Simulation summary

When orthorhombic Co₄NiAg₃ in Cmmm is calculated with PBEsol (remark: doubtful: the cell and its end members may not have kept one structure), the energy of mixing from Ni5Ag3 and Co5Ag3 in the Cmmm structure is 19.92 meV/atom.